Simulation summary

With PBEsol ΔSCF on r²SCAN+rVV10 geometries, we obtain for a Cl atom (in Cl4Mo; bonded to Mo, and to Si of the surface; one of 2 alike) of reacted MoCl5 (split into Cl4Mo (on Ni and Si) and Cl (on Si)) on bare Pnma-NiSi(010) (shortest cell edge along b) (coverage 0.89 per nm²) (remark: not checked against measurements; the thin slab distorts; the surface is metastable, as it has a lower form; other products may be lower) a Cl 2p3/2 BE shift (after adding the work function of the surface without adsorbates, reference: Cl attached to H in HCl vapor) of -3.63 eV.